gas-phase reaction AlMe → Al + Me by a collision-limit estimate on r2SCAN-D4//PBE0-D3(BJ) (remark: not checked against measurements) -> upper-limit estimate of log10(k∞ / s⁻¹) at T = 200 °C -14.4, upper-limit estimate of log10(k∞ / s⁻¹) at T = 300 °C -9.0, upper-limit estimate of log10(k∞ / s⁻¹) at T = 400 °C -5.3
Mo substituting for Si at the coincidence interface of tetragonal MoSi2(110) with Si-terminated 3C-SiC(111), 1 antisite/0.71 nm², 4:9 surface-cell match, twist angle 0.1°, strain in SiC of -2% and -2.3% by r²SCAN (remark: this method missed its lab check; an idealized interface, with no sites tried inside the SiC; includes a transfer of charge that parted faces wouldn't have) -> Rice–Wang change in the work of separation per antisite atom on the SiC fracture surface (negative if embrittling) 2.14 eV, change in the ideal work of separation per unit area, antisite on the SiC fracture surface 0.48 J m⁻²
low-density non-crystalline InGaZnO4 (mass density 4.75 g/cm³), O atom (of a hydroxyl; neighbours Zn at 2.07 Å (which has 5 O), In at 2.09 Å (4 O); H at 0.968 Å; 0.97 Å from the defect) at an O vacancy holding two H (charge +2; as one H on metal and a hydroxyl; the missing O was bonded to 2 In, 1 Ga and 1 Zn; nearest metals Zn at 2.0 Å, Ga at 2.1 Å, In at 2.6 Å, In at 2.7 Å and Ga at 3.3 Å) by HSE06 on r2SCAN geometries (remark: such values missed their lab check; a learned potential made the glass) -> ¹⁷O quadrupole coupling C_Q (eQV_zz/h) 7.89 MHz, electric field gradient asymmetry parameter 0.59
the bcc Mo(110) / 6 atomic planes of rock-salt TiN(001) / bcc Mo(110) junction, listed from the bottom up, matched at 7:5:7 surface cells, strained by up to 2.6%, each crystal's close-packed rows turned from the last one's by 9° then 9° by RPBE (remark: the same calculation in r2SCAN missed its lab check; an idealized interface) -> thermodynamic work of adhesion, upper molybdenum on TiN 2.05 J m⁻²